## LaPd3Si (P4mm)
DFT (r2SCAN) results
bulk modulus: 122 GPa

## Tb3CuSnS7 (P63)
DFT (r2SCAN) results
V_zz(Cu): 9.54 ×10²¹ V/m²
Cu-site field-gradient asymmetry parameter: 0.00
unsigned quadrupole coupling constant (QCC) of Cu: 50.8 MHz
position of the highest-frequency peak in the copper NQR spectrum: 25.4 MHz
V_zz(Sn): -3.14 ×10²¹ V/m²
Sn-site field-gradient asymmetry parameter: 0.00